scalar-relativistic CCSD(T) gives the isolated neutral Mn–Bi diatomic system (lowest-energy electronic solution found, vs. two non-interacting atoms) (remark: not checked against measurements; lacks spin-orbit coupling, which matters here) a potential energy of interaction with the atoms 1.8 Å apart of 7.276 eV, a potential energy of interaction with the atoms 2 Å apart of 2.634 eV, a potential energy of interaction with the atoms 2.2 Å apart of 0.631 eV and a potential energy of interaction with the atoms 2.4 Å apart of -0.119 eV.